[ωB97M-V/SMD//B3LYP-D4 with no outer waters] [TiF6]²⁻ dissolved in water, octahedral structure, 2S + 1 = 1: highest occupied orbital eigenvalue εH = -11.841 eV, LUMO eigenvalue (state may have diffuse character) = 0.884 eV, ΔE_solv (continuum model) = -846.5 kJ/mol, dipole moment in the center-of-mass frame = 0.01 D
[ωB97M-V//r²SCAN+rVV10] HCOOH on the bare (101) surface of anatase TiO2, coverage 0.86 × 10¹⁴ cm⁻², molecular state: adsorption energy (negative if bound) = -1.20 eV
[harmonic transition-state theory on r²SCAN+rVV10//rev-vdW-DF2] the reaction HCl* → Cl* + H* on Rh(111) precovered with 6.0 N per nm², 1.01 nm² cell (remark: the same calculation in rev-vdW-DF2 missed its lab check on clean surfaces' barriers; the layer has a lower arrangement that the search missed; the layer rearranges into a lower form than its reference; any barrier to entering the layer is left out; the slab's lower magnetic state isn't used): base-10 logarithm of the reaction probability per incident gas molecule at 300 °C, if not blocked by the layer = 0.0
[r2SCAN] amorphous In-Ga-Zn oxide (In:Ga:Zn = 1:3:2), O atom (bonded to 2 Ga and 1 Zn at 1.84 to 2.00 Å), defect-free, quenched sample 7 (remark: such values missed their lab check; a learned potential made the glass): oxygen-17 quadrupolar coupling C_Q = 4.09 MHz, electric field gradient asymmetry parameter = 0.78
[r²SCAN+rVV10] NMe3 adsorbed on β-Si3N4(0001) with 6.0 NH2 and 6.0 NH per nm², coverage 0.67 × 10¹⁴ cm⁻², molecular state: distortion energy of the surface on adsorption = 0.02 eV, adsorbate distortion energy = 0.00 eV, ΔE_int of the deformed adsorbate and slab = -0.41 eV, nonlocal dispersion component of E_ads = -0.20 eV
[r²SCAN+rVV10] bare Ru(0001), reaction HfCp(NMe2)3 → C11H22HfN3* + H* (by C-H scission; HfCp(NMe2)3 = (cyclopentadienyl)tris(dimethylamido)hafnium) at a full inhibitor layer of trimethylamine (bound by NMe3 → C3H8N* + ½ H2; 3.2 per nm²), 1.57 nm² cell (remark: an unconfirmed saddle; the inhibitors move aside, over an unknown barrier): C–H distance between the reacting atoms in the transition state = 1.63 Å, H–Ru distance between the reacting atoms in the transition state = 1.71 Å, C–Ru distance between the reacting atoms in the transition state = 2.43 Å
[PBE0-D3(BJ)//ωB97X-D3(BJ)] GeI2 + I⁻ channel of DEA to gaseous GeI3 (remark: not checked against measurements): Eth (thermochemical, 0 K) = -1.76 eV
[LAK ΔSCF on r²SCAN geometries] monoclinic HfO2(001) slab confined between the (001) faces of two Ti3AlC electrodes, Ti atom (bonded to 1 C at 2.13 Å, 1 O at 2.41 Å and 4 Al at 2.76 to 3.10 Å; bonded to the added O; in the electrode's outer plane) at interstitial O (2.1 Å into the monoclinic HfO2(001) from the electrode's outer plane) in a stack (remark: atoms' shifts narrowly missed their lab check; one small model of the interface; includes a wider rearrangement of the stack; the stack's own moments are left out): Fermi-level-referenced Ti 2p3/2 binding energy (calibrated with one measured line) = 454.34 eV, ΔBE of Ti 2p (reference: mean line inside the electrode, defect absent) = 0.22 eV
[ωB97X-D3(BJ)] gaseous SiCl(OMe)⁺, doublet, cation of: chloro(methoxo)silicon: stockholder (Hirshfeld) charge on Si = 0.75 e, stockholder (Hirshfeld) charge on Cl = 0.12 e, Hirshfeld (stockholder) charge of coordinated methoxide = 0.12 e, Hirshfeld spin population ρ_spin(Si) = 0.69, Hirshfeld spin population ρ_spin(Cl) = 0.17, OCH3 group spin population (Hirshfeld) = 0.14
[RPBE on rescaled r²SCAN geometries] molybdenum phosphide [P-6m2], unsupported (10-10) film with a thickness of 3.08 nm, made, asymmetric slab of 22 atomic layers, P-terminated top surface: density of states at the Fermi level = 0.492 states/(eV atom)
[rev-vdW-DF2] surface reaction CH2OH_ads → CH2_ads + OH_ads at the Ni/Si-terminated (111) surface of NiSi (remark: this method missed its lab check): reaction barrier measured from the adsorbed reactant = 0.61 eV
[rev-vdW-DF2] a 3-atom Ir cluster on bare InP(110), lowest form found, including any reaction with the surface (remark: the same calculation in r2SCAN+rVV10 missed its lab check; an atom lies within the surface; may include a change of the surface itself; it reacts with the surface, and a lower structure may well be missing): energy released per atom when isolated adatoms aggregate into the cluster (positive if exothermic) = 1.50 eV
[DD-PBE0 on HSE06 geometries] wurtzite gallium nitride, missing Ga atom, charge -1, spin 1, about Cs symmetry, nucleus: Ga with 4 N at 1.86 to 1.98 Å, 3.85 Å from the atom with the most spin, mean of 2 alike: ⁶⁹Ga quadrupole coupling constant = -27.3 MHz, N↑ − N↓ in the atom's Voronoi cell = 0.000 electrons
[LAK] TaRhSi [Pnma], structure optimized with r2SCAN, axes chosen so that c > a > b: average Fermi velocity = 3.30 ×10⁵ m/s
[r²SCAN + T-matrix and Boltzmann transport] 4H-silicon carbide [P63mc], Zn at the C position, 4H polytype, C(h) site, q = -1, 1 unpaired electron, no phonon-carrier scattering, directionally averaged (remark: this method missed its lab check on dopants that give free carriers; the defect's scattering is probably a little low; leaves out scattering by the defect's spin or reorientation; rough, as its electronic state depends on the k-points): defect concentration at which κ_latt(300 K) is 10% below its defect-free value = 9.3e+17 cm⁻³, defect concentration at which κ_latt(300 K) is 50% below its defect-free value = 2.2e+19 cm⁻³
[optB88-vdW//rev-vdW-DF2] the reaction O2* → 2 O* on Ir(111) precovered with 2.9 PF3 per nm², 1.03 nm² cell (remark: the same calculation in rev-vdW-DF2 missed its lab check on clean surfaces' barriers): reaction barrier measured from the adsorbed reactant = 0.11 eV, reverse barrier referenced to the products adsorbed separately = 2.35 eV, change in apparent activation energy relative to the clean surface, both measured from the gas phase = 0.03 eV
[transition-state theory on r²SCAN+rVV10] amorphous HfO2 film surface with an areal OH density of 6.7/nm², reaction PhSH → SPh* + H* (by S-H scission; PhSH = benzenethiol), 10 Pa gas pressure, 1.19 nm² cell (remark: this method missed its lab check on sticking probabilities; one patch of a glass that a learned potential made; the product can fall back, so it assumes a further step that takes 1 s; with estimated vibrations): log10 of the site-normalized net reaction rate in s⁻¹ at 150 °C, with competing channels neglected = -2.1, log10 of the site-normalized net reaction rate in s⁻¹ at 250 °C, with competing channels neglected = -4.4, log10 of the site-normalized net reaction rate in s⁻¹ at 350 °C, with competing channels neglected = -5.9, log10 of the site-normalized net reaction rate in s⁻¹ at 450 °C, with competing channels neglected = -7.0
[PBE0-D3(BJ)] gaseous MoOCl2: d(Mo-Cl), central atom to ligand = 2.269 Å, d(Mo-O), central atom to ligand = 1.641 Å, q_IAO(Mo) of the central atom = 1.24 e, q(Mo) from Bader analysis, central atom = 1.89 e
[r²SCAN on r²SCAN+rVV10 geometries] Si0.5Ge0.5(100)-(2×1), with one H on each dimer atom, C atom (in C2H6N; bonded to 3 H and N; one of 2 alike) of reacted Sn(NMe2)4 (split into C6H18N3Sn (on Ge) and C2H6N (on Si)), coverage 0.82 per nm² (remark: one random arrangement of the alloy; other products may be lower): ground-state partial charge on C from Bader analysis = 0.39 e, net Bader charge of the core-ionized carbon atom, core-hole charge included = -0.75 e, adsorbate's uptake of Bader electrons in response to core ionisation (overstates the charge transfer) = 0.17, full span of initial-state C 1s XPS shifts within the set of like atoms (highest − lowest) = 0.08 eV
[ωB97X-D3(BJ)] gas-phase reaction Hf(CH3O)3Cp + Si(NH2)4 → Hf(CH3O)2(NH2)Cp + Si(NH2)3(OCH3), second reactant: a molecular model of an amino group; surface modeled: silicon nitride: new Hf–N bond length in the first product = 2.06 Å, Hf-N Mayer BO (bond formed, product 1) = 1.08, Hirshfeld atomic charge of hafnium in product 1 = 0.69 e, Si-O bond length in the second product (bond formed by the reaction) = 1.65 Å, Mayer bond order (MBO) of the newly formed Si–O bond in the second product = 1.14, Hirshfeld charge at the Si center of the second product = 0.49 e
[LAK + Landauer transport] asymmetric 85° grain boundary (3 2 -5)/(-2 1 -13) in D023 Al3Zr (remark: the same calculation in r2SCAN missed its lab check on pure metals' clean boundaries; a form of nearly equal energy has another resistance): RA product = 2.96 fΩ m², electron reflection coefficient R (mean), (3 2 -5) side incidence = 57.6 %, electron reflection coefficient R (mean), (-2 1 -13) side incidence = 48.7 %, area-normalized Landauer conductance = 0.1798 ×10¹⁵ S/m²
[ωB97M-V//ωB97X-D3(BJ)] gaseous Te(vinyl)⁺, triplet, cation of: vinyltellurium (remark: the singlet is spin-contaminated, so the true gap is probably about twice this): electronic energy of the singlet state with respect to the triplet state = 0.28 eV
[ωB97M-V//ωB97X-D3(BJ)] gas-phase abstraction Ru(C2H5)Cp(CO)2 + OH → Ru(C2H4)Cp(CO)2 + H2O: ratio of the Eckart tunneling-corrected to the uncorrected rate constant for the highest TS at 100 °C = 1, ratio of the Eckart tunneling-corrected to the uncorrected rate constant for the highest TS at 200 °C = 1, ratio of the Eckart tunneling-corrected to the uncorrected rate constant for the highest TS at 300 °C = 1, ratio of the Eckart tunneling-corrected to the uncorrected rate constant for the highest TS at 400 °C = 1
[r²SCAN molecular dynamics] silica, O recoil, alpha-quartz lattice, 180-atom simulation box at 0 K, single 22.6 eV recoil event along [0.45 0.55 -1 -0.62] from a site 2-fold coordinated by Si, 48° off head-on with a bonded neighbor, O atom 4.5 Å along and 0.6 Å off the launch line: displacement of the primary knock-on atom from its lattice site at 2.73 fs = 0.44 Å, displacement of the primary knock-on atom from its lattice site at 4.1 fs = 0.65 Å, displacement of the primary knock-on atom from its lattice site at 5.53 fs = 0.85 Å, displacement of the primary knock-on atom from its lattice site at 8.62 fs = 1.25 Å, displacement of the primary knock-on atom from its lattice site at 12.84 fs = 1.73 Å, displacement of the primary knock-on atom from its lattice site at 18.86 fs = 2.27 Å
[r²SCAN-D4//ωB97X-D3(BJ)] gas-phase dissociative ionization e⁻ + GaCpMe → GaMe⁺ + Cp + 2 e⁻ (remark: not checked against measurements): Eth (thermochemical, 0 K) = 9.08 eV
[ωB97M-V/SMD//B3LYP-D4] formation of SiF3(ONH2) and SiH3(OH) from SiF3(OSiH3) and NH2OH in aqueous solution, non-ionized species at 1 mol·L⁻¹ in pure water, solvent not modeled explicitly (remark: checked against only a few measurements): Gibbs free energy change for the reaction at 25 °C = 19.6 kJ/mol, ΔE_elec of reaction = 21.8 kJ/mol
[HSE06] V_O in amorphous In-Ga-Zn-O (In:Ga:Zn = 1:3:6 at. ratio), model 4 (154 atoms/cell), Fermi level at EC, reservoir ½O2 (remark: a learned potential made the glass; not checked against measurements): formation energy at the most stable site in charge state 0 = 2.59 eV
[ωB97M-V//ωB97X-D3(BJ)] gas-phase dissociation Me2NNH2 → CH3NNH2 + CH3, parent molecule: 1,1-dimethylhydrazine (remark: not checked against measurements): BDE(0 K) = 2.68 eV
[HSE06-D3(BJ)//r²SCAN+rVV10] (110) facet of ZnF2, ligand transfer F* + AlCl(CH3)2 → CH3* + AlFCl(CH3), which hands CH3 to a top Zn atom (originally bonded to 5 F), cell area 1.65 nm² (remark: r2SCAN+rVV10 missed its lab check on barriers; a higher saddle may lie on the way): barrier height measured from the adsorbed state = 0.05 eV, ΔETS (relative to the separated reactants) = -1.94 eV, reverse barrier from the adsorbed products = 0.00 eV, overall activation energy with desorption included, taken as the largest climb from any state to a later one = 2.31 eV
[PBEsol ΔSCF on r²SCAN+rVV10 geometries] pristine p(2×2)-reconstructed Si(100) with buckled dimers, C atom (bonded to 3 H and N; one of 2 alike) of intact adsorbed SiH3(NMe2), θ = 0.85 nm⁻² (remark: its lab check passed, but had no case like this; at best metastable, as a reacted form is lower): C 1s core ionization energy (relative to the vacuum level of the surface with no adsorbate, calibrated using one experimental peak) = 290.88 eV
[HSE06] Σ9 (114)[1-10] symmetric tilt grain boundary in rock-salt MgO (remark: not checked against measurements): GBE (grain boundary energy) = 2.268 J/m²
[r2SCAN] L12 LaTl3, at the r2SCAN equilibrium geometry: ballistic-limit conductance per cross-sectional area, current crossing the (001) plane = 0.561 ×10¹⁵ S/m², ballistic-limit conductance per cross-sectional area, current crossing the (110) plane = 0.568 ×10¹⁵ S/m², ballistic-limit conductance per cross-sectional area, current crossing the (111) plane = 0.558 ×10¹⁵ S/m²